DFT results

compound	symmetry	method	shear elastic modulus [GPa]	E [GPa]
BaDyCuTe3	Cmcm	r²SCAN+rVV10	22	56
SnZnCaS4	Fdd2	DFT-r2SCAN	22	57
ordered Ag2Te0.5Se2.5	P-1	r²SCAN+rVV10	9	24
CrMo12Si23	P1	DFT-r2SCAN	155	376
full-Heusler MnNi2Sb	-	DFT-r2SCAN	29	82
BiHg2La	P4/mmm	r²SCAN+rVV10	24	62
ZrNi5B2	P21/m	DFT-r2SCAN	82	219
MnB4	Pnnm	DFT-r2SCAN	263	602
Zn9Cu2Y	I4_1/amd	DFT-r2SCAN	64	160
AgPdTh4	I422	r²SCAN+rVV10	25	67
TlBO3	R-3c	DFT-r2SCAN	45	122
RhGdTe	Pnma	r²SCAN+rVV10	37	99
Mn3O2F4	P4_2/mnm	r²SCAN+U	40	106
NiGe8As7Te20	Cm	r²SCAN+rVV10	19	49
scandium monotelluride	P6_3/mmc	DFT-r2SCAN	34	88
Sc2GeTe	R-3m	DFT-r2SCAN	45	113
PdHfGe	P2_1/m	DFT-r2SCAN	83	213
Fe3MnTi2	P6_3/mmc	DFT-r2SCAN	84	205
BiAg2Tb5	I4/mcm	DFT-r2SCAN	22	60
In4Li5	P-3m1	DFT-r2SCAN	28	66
Cu(H2PO2)2	P21/c	r²SCAN+rVV10	14	34
ZrHf4N6	Cmcm	DFT-r2SCAN	127	325
LiEu3O4	Pnma	DFT-r2SCAN	57	144
BaSb2S4	P2_1/c	r²SCAN+rVV10	18	45